Simulation summary

formula & space group & system & method & remark & result \\
\hline
Pt2Zr2MoWS12 & C2 & - & HSE & - & total magnetic moment per atom 0.11 μB/atom \\
C7H6N2 & P21 & P = 2 GPa & HSE06+D3 & doubtful & harmonic average of the effective mass of holes over crystal directions 4.780 m_0 \\
RhNiP & P4/nmm & - & GGA-PBEsol & - & elastic stiffness c33 461.6 GPa; elastic stiffness c44 92.47 GPa; Poisson's ratio (Hill) 0.336; polycrystalline longitudinal sound velocity 6.411 km s⁻¹; transverse acoustic velocity vT in polycrystalline form 3.184 km s⁻¹; Debye temperature (elastic) 468.8 K \\
Ba2LaTaO6 & R-3 & uniaxially strained by +1.5% along [1-100] & AM05 & doubtful: the cells may differ in a second way, such as a distortion that only some of them made, so their differences needn't come from the stated change & calculated Eg 3.52 eV \\
MgY3Ga2 & P4/mmm & - & GGA-PBEsol & - & E_form -0.46 eV/atom \\
NpSbTe & P4/nmm & - & PBEsol+SOC & - & total magnetic moment per atom 1.13 μB/atom \\
Mn2FeAl3 & P4/mmm & biaxially strained by -2% in the (001) plane & PBEsol+SOC & - & total magnetic moment per atom 0.00 μB/atom \\
Co2AuSn & P4/mmm & - & GGA-PBEsol & - & lattice constant a 3.993 Å; cell parameter along the c axis 3.521 Å; mass density 12.83 g/cm3; mean nearest-neighbour distance 2.662 Å; distance from gold to the closest atom in its first coordination shell 2.662 Å; largest Au–ligand distance in the first coordination shell 2.823 Å \\
Co2NiGe3 & P4/mmm & - & TM & - & total magnetic moment per atom 0.26 μB/atom \\
RuCuPtAl & F-43m & - & SOGGA & without LO-TO splitting & highest optical phonon frequency at Γ 265 cm^-1 \\
Na2CdSnSe4 & I-4 & - & GGA-PBEsol & - & harmonic average of the effective mass of holes over crystal directions 0.473 m_0 \\
Pt2NiSi3 & R3m & - & r²SCAN & - & mean atomic volume 15.3 A^3/atom \\
Cs2HgSnS4 & C2 & - & M08-HX & - & calculated Eg 5.07 eV \\
Cd2Si2PAs3 & P1 & - & r²SCAN & - & lattice constant a 5.843 Å; lattice constant b 5.883 Å; cell parameter along the c axis 6.790 Å; mass density 4.795 g/cm3; mean nearest-neighbour distance 2.378 Å \\
Ag6BiSbTe4Se4 & P1 & - & GGA-PBEsol & - & electronic DOS in a window of about ±0.4 eV centered on the Fermi energy 0.470 states/eV per atom \\
α-Mg2C3 & - & biaxially strained by -2% in the (001) plane & r²SCAN & - & strain energy 6.605 meV/atom; mean biaxial stress (tension positive) -4.146 GPa \\
C13H6F3I2N & P212121 & P = 2 GPa & LDA & - & electron band mass 3.31 m_0 \\
BaCuSi2 & Cmcm & - & HSE & - & lowest optical phonon frequency at Γ (imaginary shown as negative) -158.8 cm^-1 \\
PdNi2B & Cmcm & biaxially strained by -1% in the (001) plane & MACE-MPA-0 (machine-learned potential) & - & mean atomic volume 10.5 A^3/atom \\
Pd2In3 & P-3m1 & biaxially strained by +2.4% in the (0001) plane & r²SCAN & - & electronic DOS in a window of about ±0.2 eV centered on the Fermi energy 0.290 states/eV per atom; mean biaxial stress (tension positive) 3.923 GPa \\
TaCo3 & Pmmn & - & HISS & - & electronic DOS in a window of about ±0.2 eV centered on the Fermi energy 0.341 states/eV per atom; DOS spin polarization near EF -18.35 %; maximum spin magnetic moment on a single atom 1.844 μB \\
RuIrNi2Cu8 & I4/mmm & - & GGA-PBEsol & - & lowest optical phonon frequency at Γ (imaginary shown as negative) 82.01 cm^-1 \\
Pt3Cu3Ga2 & Pmmm & cell parameters taken from Ag3Cu3Ga2 & optB86b-vdW & - & electronic DOS in a window of about ±0.2 eV centered on the Fermi energy 0.273 states/eV per atom \\
MgVF6 & C2/m & biaxially strained by +1% in the (100) plane & r2SCAN+D3(BJ) & - & maximum spin magnetic moment on a single atom 0.837 μB \\